Compound; Space group; Theory; Result
MoCuAl4; I4/mmm, no. 139; r2SCAN meta-GGA; volume 17.5 Å³/atom
PbSi4O9; C2, no. 5; DFT (PBEsol); volume 11.1 Å³/atom
MgGeZn2S2O2; Pmm2, no. 25; DFT-LDA; volume 17.7 Å³/atom
LaYCu2O4; P-3m1, no. 164; DFT (PBEsol); "shear modulus (VRH average) 28.58 GPa; Hill Young's modulus EH 79.31 GPa; C11 168.1 GPa; C12 72.27 GPa; C13 88.94 GPa"